Computed values

r2SCAN+rVV10 gives RbAgCrTe3 in No. 11 an electron occupation of the 5s subshell per tellurium atom of 1.8, an occupied Te 5s band centre relative to E_F of -10.86 eV, an electron occupation of the 5p subshell per tellurium atom of 4.6 and an occupied Te 5p band centre relative to E_F of -2.30 eV. r2SCAN+rVV10 gives Rb2CdP2Se6 in No. 14 a rubidium electric field gradient (V_zz) of -2.36 ×10²¹ V/m², a Rb quadrupolar asymmetry parameter η_Q of 0.92, a magnitude of the Rb quadrupole coupling constant of 7.63 MHz, a highest pure quadrupole resonance frequency of rubidium of 4.32 MHz, a cadmium electric field gradient (V_zz) of 6.38 ×10²¹ V/m² and a Cd quadrupolar asymmetry parameter η_Q of 0.37. r2SCAN+U gives CaV4O10 in No. 25 a modulus of rigidity of 35.7 GPa, a Young modulus of 89.6 GPa, a Poisson's ratio of 0.26, a density of 3.45 g/cm^3, a bulk modulus of 41.6 GPa and a universal anisotropy factor A_U of 2.6. DFT (r2SCAN) predicts that Ca4LaZn5 in P4/mmm has an interband part of Im ε(ω) at a photon energy of 3 eV of 5.5 and an interband part of Im ε(ω) at a photon energy of 5 eV of 4.0. r2SCAN+rVV10 gives CsYBeSe3 in Cmcm a beryllium electric field gradient (V_zz) of -0.37 ×10²¹ V/m², a Be quadrupolar asymmetry parameter η_Q of 0.45, a magnitude of the Be quadrupole coupling constant of 0.475 MHz and a highest pure quadrupole resonance frequency of beryllium of 0.246 MHz. r2SCAN+rVV10 predicts that La2AsSe in No. 141 has a K_0 of 74 GPa. DFT (r2SCAN) gives Na8VAs4 in No. 227 a net magnetization of 0.037 T and a spin polarisation at the Fermi level of 100 %. DFT (r2SCAN) predicts that LaTeF in No. 187 has a m*_DOS (electrons) of 0.32 mₑ, an effective density of states in the conduction band at 300 K of 4.5e+18 per cm³, an energy distance from the lowest conduction band to the next of 1.39 eV, an effective mass of a hole (m*_h) of 0.92 mₑ, a hole DOS effective mass of 1.4 mₑ and an effective valence band density of states (300 K) of 4.4e+19 per cm³. r2SCAN+rVV10 gives C15H16O2S in No. 2 an electron effective mass m_e* at 12° to [1−10] of 2.4 mₑ and a conduction-band effective mass along the [110] axis of 6.0 mₑ. hybrid DFT (HSE06) gives RbSc2Cl6 in C2/m a theoretical E_gap of 1.6 eV. DFT (r2SCAN) gives Ca5Pd2Ag in No. 140 a reflectivity (450 nm) of 51 %, a reflectivity (550 nm) of 62 %, a reflectivity (633 nm) of 68 % and a reflectivity (650 nm) of 68 %. DFT (r2SCAN) gives Y4GaN3 in No. 194 a lightness (L*) of 61, a redness (a*) of 7, a color parameter b* of 3 and a CIELAB chroma of 7. DFT (r2SCAN) predicts that LiZrPd in No. 129 has an interband part of Im ε(ω) at a photon energy of 0.5 eV of 49, an interband part of Im ε(ω) at a photon energy of 0.75 eV of 44, an interband part of Im ε(ω) at a photon energy of 1 eV of 38, an interband part of Im ε(ω) at a photon energy of 1.25 eV of 25, an interband part of Im ε(ω) at a photon energy of 1.5 eV of 26 and an interband part of Im ε(ω) at a photon energy of 2 eV of 19. DFT (r2SCAN) gives Mg9In2Ga in No. 123 (remark: metallic, and in good metals electrons carry most of the heat) a B/G of 1.93, a longitudinal sound velocity of 4.81 km s⁻¹, a transverse sound velocity of 2.66 km s⁻¹, an average sound velocity of 2.97 km s⁻¹, a T_Debye of 318 K and a minimum lattice thermal conductivity of 0.73 W/m-K. DFT (r2SCAN) gives SrCu2F8 in No. 82 an atomic volume of 13 A^3/atom. DFT (r2SCAN) predicts that ZrTaB3 in No. 63 has a second-order elastic constant C44 of 228 GPa, a second-order elastic constant C55 of 269 GPa and a second-order elastic constant C66 of 258 GPa.